First-principles data

BaCa3Mg8 (R3m) by r2SCAN -> mean atomic volume 30 Å³/atom
AgCaZn4 (F-43m) by r2SCAN -> mean atomic volume 17 Å³/atom
GaMgSc3 (Cmcm) by r2SCAN -> mean atomic volume 21 Å³/atom
Mg23PtY6 (Fm-3m) by r2SCAN -> mean atomic volume 24 Å³/atom